Relaxed structures from a DFT study of Li on Ga's site at the perfect basal screw dislocation in GaN (P63mc)

They can include metastable forms and reference structures, such as a clean host or a free molecule. Learned potentials proposed many of the starting structures, and made any amorphous part.

The defect in the dipole's cell (Ga287LiN288, net moment 2 μB), relaxed in r2SCAN:
576
Lattice="16.6421 -15.5336 1.5917 16.5744 15.5336 -1.592 0 0 12.7345" pbc="T T T"
N 23.27 7.433 -0.705
Ga 10.367 8.073 -0.616
N 12.209 7.444 -0.471
Ga 21.433 8.088 -0.53
N 21.436 10.041 -0.502
Ga 12.214 10.66 -0.474
N 21.431 4.869 -0.427
Ga 12.22 5.495 -0.418
N 17.738 7.457 -0.416
Ga 15.897 8.09 -0.401
N 15.9 10.04 -0.397
Ga 17.738 10.679 -0.397
Ga 21.415 2.914 -0.283
N 15.904 4.864 -0.321
Ga 17.739 5.507 -0.337
N 17.735 12.63 -0.319
Ga 15.896 13.265 -0.288
N 12.204 2.262 -0.19
N 17.728 2.276 -0.157
Ga 15.895 2.914 -0.158
N 15.935 -0.316 0.125
Ga 17.768 0.329 0.095
N 21.47 -0.322 0.181
Ga 12.241 0.317 0.174
N 3.859 2.275 0.211
Ga 29.747 2.912 0.205
N 17.772 -2.9 0.316
Ga 15.934 -2.266 0.291
Ga 23.29 0.315 0.284
N 12.245 -2.919 0.383
Ga 21.475 -2.275 0.415
N 10.43 -0.324 0.372
N 26.019 2.235 0.375
Ga 10.413 -2.268 0.526
N 10.403 -5.502 0.645
Ga 7.608 2.903 0.564
N 7.611 4.852 0.616
Ga 26.051 5.486 0.621
Ga 23.311 -4.859 0.675
N 23.303 -2.913 0.671
Ga 6.7 -4.848 0.929
Ga 24.202 8.083 0.867
N 27.019 -5.514 0.962
N 6.689 -2.894 0.96
Ga 24.225 2.887 0.99
N 24.219 4.841 0.952
Ga 9.443 5.486 0.968
N 9.431 7.437 0.961
Ga 27.036 -2.288 1.096
N 20.501 7.459 1.076
Ga 13.134 8.082 1.129
N 13.139 10.03 1.124
Ga 20.504 10.679 1.107
N 28.869 -2.928 1.225
Ga 4.853 -2.271 1.173
N 9.392 2.247 1.241
N 13.146 4.858 1.197
Ga 20.501 5.509 1.166
N 14.975 7.451 1.191
Ga 18.661 8.094 1.169
N 18.663 10.045 1.185
Ga 14.975 10.673 1.198
N 27.078 -0.345 1.29
Ga 6.642 0.351 1.319
N 18.664 4.872 1.26
Ga 14.981 5.501 1.258
N 14.977 12.623 1.29
Ga 18.656 13.267 1.282
N 4.835 -0.32 1.393
Ga 28.871 0.315 1.446
N 14.969 2.27 1.449
N 20.475 2.273 1.35
Ga 13.135 2.91 1.392
Ga 18.65 2.92 1.412
N 32.539 -0.319 1.471
Ga 1.149 0.328 1.488
N 15.005 -13.263 1.731
N 18.694 -0.314 1.714
Ga 15.003 0.321 1.699
Ga 20.521 0.336 1.717
Ga 18.679 -12.611 1.756
N 13.177 -0.323 1.779
N 28.822 2.263 1.789
Ga 4.793 2.927 1.843
N 18.697 -10.661 1.914
Ga 15.014 -10.03 1.921
N 15.009 -2.908 1.899
Ga 13.172 -2.272 1.947
Ga 18.697 -2.265 1.9
N 13.179 -10.673 1.986
Ga 20.534 -10.02 2.002
N 15.008 -8.08 1.991
Ga 18.695 -7.437 2.009
N 18.698 -5.487 1.997
Ga 15.01 -4.858 1.988
N 20.534 -2.9 2.009
Ga 9.445 0.319 1.955
N 6.588 2.242 2.027
Ga 26.992 2.905 1.953
N 20.534 -8.073 2.099
Ga 13.168 -7.447 2.056
N 13.171 -5.499 2.069
Ga 20.54 -4.852 2.073
N 24.316 -0.323 2.086
N 9.464 -8.094 2.227
Ga 9.472 -4.857 2.249
N 9.462 -2.906 2.159
N 26.997 4.852 2.174
Ga 6.662 5.489 2.198
Ga 24.236 -7.453 2.312
N 24.245 -5.501 2.288
Ga 24.256 -2.262 2.266
N 7.633 -5.495 2.497
Ga 26.082 -4.867 2.536
Ga 7.64 -2.255 2.541
N 23.269 7.444 2.479
N 26.077 -2.92 2.641
N 10.387 4.849 2.6
Ga 23.271 5.489 2.552
Ga 10.365 8.079 2.566
N 23.198 2.241 2.706
N 12.206 7.448 2.714
Ga 21.431 8.092 2.653
N 21.436 10.045 2.682
Ga 12.208 10.666 2.708
N 3.92 -2.902 2.765
Ga 29.782 -2.275 2.843
N 7.687 -0.312 2.755
Ga 10.377 2.906 2.832
N 21.429 4.878 2.756
Ga 12.218 5.498 2.766
Ga 17.738 5.508 2.846
N 17.736 7.459 2.767
Ga 15.896 8.091 2.783
N 15.898 10.041 2.789
Ga 17.736 10.68 2.787
Ga 26.06 0.31 2.858
Ga 21.403 2.926 2.905
N 15.903 4.865 2.863
N 17.731 12.631 2.866
Ga 15.891 13.266 2.899
N 29.794 -0.326 3.024
Ga 3.899 0.34 3.035
N 12.203 2.262 2.994
N 17.724 2.275 3.025
Ga 15.892 2.915 3.025
N 2.074 -0.316 3.057
Ga 31.614 0.323 3.083
N 17.759 -13.259 3.326
Ga 15.928 -12.617 3.337
N 15.929 -0.317 3.308
Ga 17.758 0.328 3.277
N 21.444 -0.317 3.373
Ga 12.241 0.317 3.356
N 3.859 2.275 3.396
Ga 29.75 2.914 3.387
N 15.938 -10.668 3.5
Ga 17.774 -10.024 3.511
N 17.769 -2.902 3.499
Ga 15.931 -2.267 3.474
Ga 23.244 0.355 3.475
N 26.008 2.249 3.541
N 21.462 -10.657 3.596
Ga 12.254 -10.032 3.601
N 17.771 -8.075 3.593
Ga 15.932 -7.441 3.582
N 15.934 -5.492 3.582
Ga 17.773 -4.852 3.579
N 12.246 -2.917 3.566
Ga 21.463 -2.269 3.602
N 10.43 -0.323 3.555
N 12.24 -8.082 3.656
Ga 21.465 -7.44 3.705
N 21.469 -5.488 3.683
Ga 12.245 -4.864 3.666
Ga 10.413 -2.267 3.709
Ga 7.609 2.904 3.748
Ga 10.4 -7.448 3.802
N 10.404 -5.497 3.828
N 23.298 -2.894 3.843
N 7.611 4.853 3.8
Ga 26.054 5.499 3.8
N 23.301 -8.091 3.882
Ga 23.308 -4.848 3.854
Ga 24.203 8.094 4.047
N 27.012 -5.504 4.143
Ga 6.7 -4.846 4.111
N 6.689 -2.892 4.143
N 24.221 4.861 4.133
N 9.429 7.443 4.144
Ga 24.22 2.913 4.159
Ga 9.442 5.49 4.152
Ga 27.019 -2.271 4.271
Ga 20.496 5.516 4.347
N 20.498 7.464 4.259
Ga 13.131 8.087 4.313
N 13.133 10.037 4.307
Ga 20.503 10.682 4.29
N 28.852 -2.92 4.405
Ga 4.853 -2.27 4.356
N 27.036 -0.325 4.444
N 9.392 2.248 4.425
N 13.144 4.859 4.381
N 18.661 4.874 4.443
Ga 14.979 5.503 4.442
N 14.972 7.454 4.375
Ga 18.659 8.096 4.352
N 18.663 10.047 4.368
Ga 14.97 10.676 4.382
Ga 6.643 0.351 4.502
N 20.464 2.279 4.537
N 14.964 12.627 4.474
Ga 18.657 13.268 4.464
N 4.837 -0.319 4.576
Ga 28.845 0.319 4.619
N 14.966 2.271 4.632
Ga 13.134 2.912 4.576
Ga 18.641 2.923 4.596
N 32.529 -0.318 4.663
Ga 1.143 0.328 4.676
N 15.007 -13.262 4.916
Ga 18.678 -12.611 4.941
N 18.679 -0.315 4.896
Ga 14.999 0.322 4.882
Ga 20.499 0.342 4.91
N 13.174 -0.322 4.963
N 28.816 2.265 4.967
Ga 4.793 2.928 5.027
N 18.696 -10.661 5.098
Ga 15.017 -10.029 5.106
N 15.008 -2.908 5.082
Ga 13.171 -2.271 5.131
Ga 18.69 -2.265 5.085
Ga 9.446 0.319 5.139
Ga 26.993 2.917 5.121
N 13.182 -10.672 5.169
Ga 20.533 -10.019 5.186
N 15.009 -8.08 5.175
Ga 13.17 -7.445 5.24
Ga 18.694 -7.437 5.193
N 18.697 -5.488 5.181
Ga 15.01 -4.857 5.172
N 20.528 -2.9 5.193
N 24.29 -0.306 5.244
N 6.588 2.243 5.211
N 20.533 -8.071 5.283
N 13.172 -5.497 5.253
Ga 20.538 -4.852 5.258
N 9.463 -2.903 5.343
N 9.465 -8.083 5.409
Ga 9.473 -4.852 5.433
Ga 24.243 -2.25 5.444
N 26.999 4.861 5.351
Ga 6.662 5.491 5.381
Ga 24.234 -7.445 5.495
N 24.239 -5.489 5.471
N 7.635 -5.487 5.681
Ga 26.077 -4.857 5.718
Ga 7.64 -2.255 5.724
Ga 23.265 5.516 5.724
N 23.266 7.463 5.658
N 26.065 -2.907 5.819
N 10.386 4.85 5.783
Ga 10.361 8.086 5.75
Ga 21.427 8.1 5.836
N 3.92 -2.9 5.948
N 7.688 -0.312 5.939
N 23.193 2.258 5.872
N 21.429 4.887 5.937
Ga 12.217 5.5 5.949
N 12.203 7.451 5.897
N 21.434 10.05 5.865
Ga 12.202 10.671 5.893
Ga 29.765 -2.272 6.026
Ga 26.034 0.33 6.024
Ga 10.377 2.907 6.015
N 15.901 4.866 6.046
Ga 17.736 5.509 6.03
N 17.736 7.46 5.951
Ga 15.895 8.092 5.966
N 15.898 10.043 5.969
Ga 17.737 10.681 5.969
N 17.732 12.632 6.047
Ga 21.396 2.936 6.085
Ga 15.892 13.266 6.078
N 2.076 -0.316 6.238
N 29.752 -0.322 6.212
Ga 3.9 0.34 6.218
N 12.203 2.262 6.178
N 17.718 2.275 6.208
Ga 15.888 2.916 6.209
Ga 31.591 0.321 6.271
N 17.756 -13.259 6.512
Ga 15.925 -12.619 6.524
N 15.921 -0.318 6.491
N 21.432 -0.313 6.543
Ga 12.241 0.317 6.541
Ga 17.75 0.327 6.463
Ga 23.215 0.386 6.645
N 3.859 2.275 6.579
Ga 29.737 2.911 6.572
N 15.936 -10.669 6.686
Ga 17.773 -10.024 6.696
N 17.765 -2.904 6.683
Ga 15.929 -2.267 6.659
N 10.43 -0.323 6.74
N 26.009 2.265 6.706
N 21.462 -10.656 6.779
Ga 12.257 -10.03 6.783
N 12.242 -8.08 6.839
N 17.77 -8.075 6.778
Ga 15.931 -7.441 6.767
N 15.933 -5.492 6.767
Ga 17.772 -4.853 6.764
N 12.247 -2.916 6.751
Ga 21.455 -2.264 6.786
Ga 21.465 -7.438 6.889
N 21.471 -5.486 6.866
Ga 12.246 -4.862 6.85
Ga 10.414 -2.267 6.894
Ga 7.609 2.904 6.931
Ga 10.403 -7.441 6.984
N 10.405 -5.492 7.012
Ga 23.307 -4.838 7.041
N 23.295 -2.876 7.029
N 7.611 4.853 6.982
Ga 26.066 5.514 6.977
N 23.301 -8.088 7.065
Ga 24.202 8.089 7.235
N 27.005 -5.493 7.326
Ga 6.7 -4.846 7.297
N 6.69 -2.891 7.327
Ga 24.248 2.98 7.27
N 24.23 4.909 7.294
Ga 9.441 5.49 7.334
N 9.427 7.443 7.325
N 20.499 7.467 7.443
Ga 4.853 -2.27 7.54
Ga 26.995 -2.267 7.457
Ga 20.494 5.519 7.528
Ga 13.133 8.087 7.494
Ga 18.658 8.097 7.536
N 13.136 10.036 7.485
Ga 20.503 10.682 7.475
N 28.834 -2.911 7.592
N 26.954 -0.318 7.646
N 9.392 2.248 7.609
N 13.145 4.859 7.564
N 18.661 4.872 7.625
Ga 14.98 5.503 7.626
N 14.974 7.454 7.558
N 18.662 10.047 7.551
Ga 14.974 10.675 7.564
Ga 18.657 13.268 7.647
Ga 6.644 0.351 7.685
N 20.459 2.267 7.71
N 14.971 12.625 7.653
N 4.837 -0.319 7.76
N 32.532 -0.318 7.835
Ga 28.808 0.318 7.821
N 14.968 2.271 7.818
Ga 13.135 2.912 7.76
Ga 18.639 2.918 7.776
Ga 1.145 0.329 7.854
N 14.995 -13.264 8.1
Ga 18.679 -12.611 8.124
N 13.176 -0.322 8.149
N 18.67 -0.316 8.071
Ga 15.001 0.322 8.069
Ga 20.51 0.32 8.111
N 28.797 2.261 8.155
Ga 4.793 2.927 8.21
N 18.697 -10.661 8.282
Ga 15.013 -10.031 8.29
N 15.009 -2.908 8.268
Ga 13.171 -2.271 8.316
Ga 18.692 -2.264 8.267
Ga 9.446 0.319 8.323
Ga 26.971 2.904 8.316
N 13.176 -10.675 8.355
Ga 20.534 -10.018 8.369
N 15.007 -8.081 8.359
Ga 13.168 -7.446 8.426
Ga 18.694 -7.437 8.377
N 13.171 -5.498 8.438
N 18.696 -5.489 8.365
Ga 15.01 -4.857 8.357
Ga 20.537 -4.852 8.441
N 20.525 -2.908 8.371
N 24.27 -0.236 8.386
N 6.589 2.242 8.394
N 20.534 -8.07 8.466
N 9.463 -2.905 8.527
N 26.987 4.848 8.536
N 9.47 -8.074 8.591
Ga 9.472 -4.855 8.619
Ga 24.214 -2.226 8.646
Ga 6.662 5.49 8.564
Ga 24.233 -7.443 8.679
N 24.236 -5.486 8.653
N 23.268 7.443 8.848
N 7.633 -5.49 8.866
Ga 26.069 -4.848 8.905
Ga 7.64 -2.255 8.909
N 23.238 2.504 8.949
Ga 23.272 5.487 8.919
Ga 10.365 8.08 8.928
N 26.046 -2.888 9.01
N 10.387 4.85 8.965
Ga 21.431 8.092 9.022
N 21.435 10.045 9.049
N 3.92 -2.9 9.132
N 7.688 -0.312 9.123
N 21.424 4.885 9.119
Ga 12.219 5.498 9.133
N 12.206 7.448 9.079
N 17.737 7.458 9.135
Ga 15.897 8.091 9.15
Ga 12.21 10.667 9.074
Ga 29.775 -2.272 9.206
Ga 10.377 2.907 9.198
N 15.904 4.864 9.23
Ga 17.739 5.507 9.214
N 15.899 10.041 9.152
Ga 17.737 10.681 9.153
N 17.733 12.631 9.231
Ga 25.997 0.344 9.322
Ga 21.368 2.929 9.252
Ga 15.894 13.266 9.261
N 2.075 -0.315 9.419
N 29.778 -0.322 9.372
Ga 3.9 0.34 9.4
Ga 31.605 0.323 9.442
N 12.203 2.262 9.362
N 17.725 2.274 9.396
Ga 15.893 2.914 9.394
Ga 17.763 0.325 9.648
N 17.754 -13.259 9.693
Ga 15.923 -12.618 9.705
N 15.93 -0.317 9.679
N 21.425 -0.326 9.688
Ga 12.241 0.317 9.726
Ga 15.932 -2.267 9.844
N 3.859 2.275 9.761
Ga 29.737 2.912 9.755
N 15.936 -10.669 9.869
Ga 17.772 -10.024 9.879
Ga 17.774 -4.85 9.948
N 12.246 -2.917 9.935
N 17.77 -2.901 9.871
N 10.43 -0.324 9.924
N 26.002 2.248 9.925
N 21.462 -10.657 9.962
Ga 12.249 -10.035 9.969
N 12.238 -8.085 10.024
N 17.77 -8.075 9.962
Ga 15.931 -7.441 9.951
N 15.934 -5.492 9.951
Ga 12.244 -4.864 10.035
Ga 21.458 -2.236 9.958
Ga 21.466 -7.438 10.073
N 21.472 -5.486 10.051
Ga 10.413 -2.268 10.078
Ga 7.609 2.904 10.114
N 23.301 -8.09 10.247
Ga 10.399 -7.448 10.175
N 10.403 -5.497 10.199
Ga 23.308 -4.832 10.225
N 23.298 -2.871 10.226
Li 23.286 0.158 10.178
N 7.612 4.853 10.165
Ga 26.045 5.475 10.169
Ga 24.201 8.084 10.419
N 27.014 -5.503 10.498
Ga 6.7 -4.847 10.481
N 6.689 -2.893 10.511
N 24.21 4.816 10.498
Ga 9.442 5.489 10.518
N 9.431 7.441 10.508
Ga 27.025 -2.269 10.646
Ga 24.219 2.838 10.565
N 20.501 7.459 10.628
Ga 4.853 -2.27 10.724
N 13.147 4.858 10.747
Ga 20.499 5.511 10.722
N 14.975 7.451 10.741
Ga 13.134 8.083 10.678
Ga 18.66 8.094 10.72
N 13.139 10.031 10.67
N 18.663 10.045 10.735
Ga 14.975 10.673 10.747
Ga 20.504 10.679 10.659
N 28.859 -2.921 10.77
N 27.066 -0.329 10.815
N 9.392 2.247 10.792
N 18.664 4.871 10.811
Ga 14.981 5.501 10.809
N 14.978 12.623 10.838
Ga 18.657 13.267 10.831
N 4.836 -0.319 10.943
Ga 6.643 0.351 10.869
N 20.481 2.28 10.896
Ga 13.136 2.91 10.943
N 32.534 -0.317 11.016
Ga 1.147 0.329 11.037
Ga 28.863 0.318 10.99
N 14.969 2.27 11.001
Ga 18.651 2.918 10.964
Ga 20.55 0.333 11.239
N 14.997 -13.263 11.281
Ga 18.678 -12.611 11.307
N 13.177 -0.323 11.332
N 18.701 -0.309 11.266
Ga 15.003 0.322 11.252
N 28.815 2.263 11.34
Ga 4.793 2.927 11.393
N 13.176 -10.675 11.537
N 18.696 -10.661 11.465
Ga 15.013 -10.031 11.473
N 15.007 -8.081 11.542
N 18.699 -5.487 11.548
Ga 15.01 -4.858 11.54
N 15.009 -2.908 11.452
Ga 13.172 -2.272 11.5
Ga 18.701 -2.259 11.451
Ga 9.445 0.319 11.506
Ga 26.985 2.894 11.52
Ga 20.534 -10.02 11.552
N 20.534 -8.072 11.648
Ga 13.167 -7.448 11.609
Ga 18.695 -7.437 11.56
N 13.171 -5.5 11.621
Ga 20.541 -4.849 11.623
N 20.535 -2.9 11.56
N 6.589 2.242 11.578
N 9.462 -2.906 11.711
N 24.448 -0.387 11.743
N 26.989 4.844 11.724
Ga 6.662 5.489 11.748
N 9.46 -8.102 11.777
N 24.246 -5.494 11.834
Ga 9.471 -4.855 11.803
Ga 24.235 -7.448 11.86
Ga 24.292 -2.276 11.852
N 7.633 -5.495 12.05
Ga 26.093 -4.878 12.089
Ga 7.639 -2.255 12.093
N 10.387 4.849 12.149
Ga 23.271 5.476 12.106
N 26.11 -2.945 12.197
N 23.212 2.214 12.244
N 3.921 -2.902 12.315
N 7.687 -0.312 12.307
Ga 29.782 -2.276 12.39
Ga 10.377 2.906 12.382
Ga 26.098 0.273 12.461
N 2.076 -0.316 12.603
N 29.794 -0.326 12.565
Ga 3.9 0.34 12.584
Ga 31.614 0.322 12.63
N 17.756 -13.259 12.876
Ga 15.925 -12.618 12.887
N 15.936 -10.669 13.051
N 21.462 -10.657 13.146
Ga 17.773 -10.024 13.062
N 17.771 -8.075 13.144
Ga 15.932 -7.441 13.134
N 15.935 -5.492 13.134
Ga 17.775 -4.851 13.129
Ga 12.248 -10.037 13.152
N 12.237 -8.086 13.207
N 21.469 -5.492 13.234
Ga 12.243 -4.866 13.217
Ga 21.464 -7.442 13.256
N 23.302 -8.091 13.43
Ga 10.396 -7.455 13.354
